orthorhombic RuPd4NiSi3 in Amm2, No. 38 / MACE-MPA-0 (machine-learned potential) / lowest Γ-point phonon frequency excluding acoustic modes (imaginary reported as negative): 71.94 cm^-1
cubic Mn2Co21B6 in Fm-3m, No. 225, at 3 GPa / DFT (r2SCAN) / N(E) within ~0.4 eV of EF: 0.924 states/eV per atom / spin polarization ratio near the Fermi energy: -53.00 % / maximum local spin moment: 3.493 μ_B
LiHSe in Cc / optB88-vdW / formation energy from the elements: -0.75 eV/atom
V in Im-3m, +1.5% uniaxial strain along [111] / EV93 / N(E) within ~0.2 eV of EF: 1.769 states/eV per atom / average vF: 3.909 10⁵ m/s
orthorhombic CoFeBi2O8 in Cmmm, No. 65, +2.25% biaxial strain in (100), no Poisson relaxation / hybrid DFT (HSE06) / maximum local spin moment: 2.455 μ_B
LaAlSiO5 in C2/c / DD-r2SCANH / calculated direct band gap: 8.329 eV / median optical excitation energy: 15.04 eV
orthorhombic Cd2Hg3S2Te3 in Imm2, No. 44, at 6 GPa / PET-OMat-S (machine-learned potential) / average volume per atom: 23.7 Å³/atom
tetragonal Re3Ge in I4/mmm, No. 139 / DFT (PBEsol) / N(E) within ~0.2 eV of EF: 1.156 states/eV per atom / average vF: 3.954 10⁵ m/s
rhombohedral Ca2PtNi3 in R-3m, No. 166 / SG4 / N(E) within ~0.2 eV of EF: 0.880 states/eV per atom
rhombohedral Ag2TeI6 in R-3, No. 148 / optB88-vdW / formation energy from the elements: -0.54 eV/atom
tetragonal Rb3OsO4 in I4/mmm, No. 139 / MACE-MPA-0 (machine-learned potential) / compression modulus: 34 GPa
hexagonal Mg7Tl in P-6m2, No. 187 / DFT (r2SCAN) / formation energy from the elements: -0.02 eV/atom
orthorhombic Rb3TaSe3Te in Cmc21, No. 36 / HSE12s / calculated E_gap: 2.66 eV
RbTlHg2Sb2 in P-3m1 / DFT (PBEsol) / Hill shear modulus: 12.02 GPa / Hill-averaged Young's modulus: 31.19 GPa / elastic stiffness coefficient c11: 66.41 GPa / elastic stiffness coefficient c12: 39.31 GPa / elastic stiffness coefficient c13: 15.19 GPa / elastic stiffness coefficient c33: 19.35 GPa
hexagonal Pd2Ge3 in P63/mmc, No. 194 / DFT (PBEsol) / lowest Γ-point phonon frequency excluding acoustic modes (imaginary reported as negative): 38.66 cm^-1
Ba2Ca2AsBiS in I4mm, on the lattice of Ba2Ca2SbBiS / DFT (PBEsol) / harmonic average of the effective mass of holes over crystal directions: 0.219 m0
tetragonal Sc5Co4Pd in P4/mmm, No. 123, -3% biaxial strain in (001), no Poisson relaxation / DFT (r2SCAN) (remark: doubtful) / strain energy per atom: 27.91 meV per atom
orthorhombic TaW7 in Immm, No. 71 / DFT (r2SCAN) / formation energy from the elements: -0.05 eV/atom
Ag5S2Cl in C2/m / DFT (r2SCAN) / average volume per atom: 20.4 Å³/atom
L21 HfCo2Sn / MS-B86bl / N(E) within ~0.4 eV of EF: 0.220 states/eV per atom / spin polarization ratio near the Fermi energy: 85.50 % / maximum local spin moment: 1.146 μ_B
orthorhombic V2MoS8 in Cmm2, No. 35, at 1 GPa / rev-vdW-DF2 / N(E) within ~0.4 eV of EF: 0.370 states/eV per atom
rhombohedral CaY2ZrO6 in R3, No. 146, shear strain of +6.75% between the [0001] and [11-20] directions / hybrid DFT (HSE06) / calculated direct band gap: 6.332 eV / strain energy per atom: 13.34 meV per atom / τ: 4.472 GPa
La2Ir3PdSi4 in P-4m2 / LDA+U+SOC / N(E) within ~0.2 eV of EF: 0.617 states/eV per atom
rhombohedral Si3H12AlN in R3m, No. 160 / mBJ / me*: 1.34 m0